When YPd$_2$Ge$_2$ (space group I4/mmm) (+1% strain applied along the [100] axis) is calculated with r²SCAN, the density of states within about 0.2 eV of the Fermi level is 0.466 states/eV per atom, the energy relative to the unstrained cell is 0.534 meV/atom and the uniaxial stress, positive in tension is 1.168 GPa.
When V5Ir (space group Cmmm) is calculated with LDA (VWN), the density of states within about 0.2 eV of the Fermi level is 0.657 states/eV per atom.